Computed values

[r2SCAN] MgSeO4 (magnesium selenate) (Cmcm, orthorhombic): total magnetic moment per atom = 0.00 μB/atom
[r2SCAN] Ba2NdBiO6 (C2/m) (remark: 4f moments left out): total magnetic moment per atom = 0.00 μB/atom
[r2SCAN] CaCl2 (calcium dichloride) (Pbca, orthorhombic): total magnetic moment per atom = 0.00 μB/atom
[PBEsol] Re2N (P63/mmc, hexagonal): total magnetic moment per atom = 0.00 μB/atom
[r2SCAN] AgCu2AsTe4 (I-42m, tetragonal): total magnetic moment per atom = 0.00 μB/atom
[r2SCAN] Hf7N (R-3): total magnetic moment per atom = 0.00 μB/atom
[PBEsol] Zr2CuSb3 (P-4m2, tetragonal): total magnetic moment per atom = 0.00 μB/atom
[HSE06] Ga10Si2O19 (Cmc21, orthorhombic): total magnetic moment per atom = 0.00 μB/atom
[r2SCAN] Ni3In2S2 (R-3m): total magnetic moment per atom = 0.00 μB/atom
[r2SCAN] Nb6PdPt (Pm-3): total magnetic moment per atom = 0.00 μB/atom
[r²SCAN+rVV10] K2CdSnO4 (Pmn21, orthorhombic): total magnetic moment per atom = 0.00 μB/atom
[HSE06] V2O5 (divanadium pentoxide) (Pmmn, orthorhombic): total magnetic moment per atom = 0.00 μB/atom
[r²SCAN+D4] Nb2CS2 (R-3m, rhombohedral): total magnetic moment per atom = 0.00 μB/atom
[r²SCAN+U] Sr15Ni16TaO48 (P1, triclinic) (remark: the magnetic order is undecided): total magnetic moment per atom = 0.01 μB/atom
[r2SCAN] DyCoSi (Pnma, orthorhombic) (remark: 4f moments left out): total magnetic moment per atom = 0.00 μB/atom
[r2SCAN] NiAs-type nickel bismuthide (P63/mmc, hexagonal): total magnetic moment per atom = 0.00 μB/atom